First-principles data

GaAuSSe (space group #186) by HSE06+D3(BJ) => calculated energy band gap 0.00 eV
Ti2SnS6 (space group #12), on the lattice of SnTi2Se6 by HLE17 => calculated energy band gap 0.84 eV
SrGeS2 (space group R-3m) by r²SCAN => calculated energy band gap 1.92 eV
CuMoNb2 (space group #123) by M06-SX => calculated energy band gap 0.00 eV
WAg3O3F3 (space group #146) by HSE => calculated energy band gap 3.28 eV
MnCaSi2O6 (space group #148), -3% uniaxial strain along [11-20], other dimensions held by PBEsol+DMFT => calculated energy band gap 3.30 eV
RuTiHfN3 (space group #107) by HSE => calculated energy band gap 0.00 eV
AuLa2LiO2Te2 (space group #115) by r2SCAN0 => calculated energy band gap 2.90 eV
Ca2SeTe (space group #187) by PBE0+SOC => calculated energy band gap 3.75 eV
AgYSr2Se4 (space group #10), at 4 GPa by GW (G0W0@HSE06) => calculated energy band gap 1.88 eV
SrAsH (space group #160), on the lattice of SrPH by PBEsol+D3 => calculated energy band gap 0.26 eV
L21 AlCo2Nb, +4.5% shear strain between [001] and [110] by LDA => calculated energy band gap 0.00 eV